We ran HSE06 on r2SCAN geometries on a Zn atom (bonded to 4 O; to 5 O without the defect; 2.56 Å from the defect) at an O vacancy holding one H (charge +1; as H on metal; the missing O was bonded to 4 Zn; nearest metals Zn at 1.9 Å, Zn at 1.9 Å, Zn at 2.1 Å, Zn at 2.6 Å and Zn at 3.2 Å) in amorphous indium zinc oxide with an atomic In:Zn ratio of 1:5 (remark: such values missed their lab check; a learned potential made the glass) and found that its nuclear quadrupole coupling constant C_Q of ⁶⁷Zn is 39.7 MHz. We ran HSE06 on r2SCAN geometries on a Zn atom (bonded to 4 O; 2.43 Å from the defect) at interstitial H (charge -1; as a hydroxyl; nearest metals Zn at 2.4 Å, Ga at 2.5 Å, Ga at 2.6 Å, Zn at 2.7 Å and Ga at 3.0 Å) in amorphous Ga-Zn oxide (Ga:Zn = 1:1) (remark: such values missed their lab check; a learned potential made the glass; metals trap two of the electrons; includes a lasting rearrangement of the glass) and found that its nuclear quadrupole coupling constant C_Q of ⁶⁷Zn is -23.4 MHz. We ran LAK on r2SCAN geometries on a Zn atom (bonded to 5 O; to 6 O without the defect; 2.29 Å from the defect) at an O vacancy with one H 2.9 Å away (charge -1; as H on metal; the missing O was bonded to 4 Zn; the metals nearest to the vacant site are Zn at 1.5 Å, Zn at 1.6 Å, Zn at 1.8 Å, Zn at 2.3 Å and Zn at 3.2 Å) in amorphous indium zinc oxide with an atomic In:Zn ratio of 1:2 (remark: such values missed their lab check; a learned potential made the glass; it may ionize in a larger cell; metals trap two of the electrons, and in HSE06 such forms are almost never as stable as charge +1) and found that its nuclear quadrupole coupling constant C_Q of ⁶⁷Zn is -20.5 MHz. When a Zn atom (bonded to 5 O; 3.41 Å from the defect) at an O vacancy holding two H (charge +2; as one H on metal and a hydroxyl; the missing O was bonded to 1 Ga and 3 Zn; nearest metals Ga at 1.7 Å, Zn at 2.1 Å, Zn at 2.1 Å, Zn at 2.3 Å and Zn at 3.4 Å) in amorphous Ga-Zn oxide (Ga:Zn = 1:5) is calculated with LAK on r2SCAN geometries (remark: such values missed their lab check; a learned potential made the glass), the nuclear quadrupole coupling constant C_Q of ⁶⁷Zn is -12.2 MHz. When a Zn atom (bonded to 4 O; 3.59 Å from the defect) at an O vacancy holding one H (charge -1; as H on metal; the missing O was bonded to 3 Ga; nearest metals Ga at 1.5 Å, Ga at 1.9 Å, Ga at 2.0 Å, Zn at 2.5 Å and Zn at 3.4 Å) in amorphous gallium zinc oxide with an atomic Ga:Zn ratio of 1:2 is calculated with LAK on r2SCAN geometries (remark: such values missed their lab check; a learned potential made the glass; it may ionize in a larger cell; metals trap two of the electrons, and in HSE06 such forms are almost never as stable as charge +1; the sign means little, as η is near 1), the nuclear quadrupole coupling constant C_Q of ⁶⁷Zn is 24.7 MHz. We ran LAK on r2SCAN geometries on a Zn atom (bonded to 4 O; 3.67 Å from the defect) at an O vacancy (charge 0; the missing O was bonded to 1 In, 1 Ga and 2 Zn; nearest metals Zn at 1.6 Å, Zn at 1.6 Å, In at 2.0 Å, Ga at 2.3 Å and Zn at 3.3 Å) in amorphous In-Ga-Zn oxide (In:Ga:Zn = 2:1:3) (remark: such values missed their lab check; a learned potential made the glass) and found that its nuclear quadrupole coupling constant C_Q of ⁶⁷Zn is 20.4 MHz.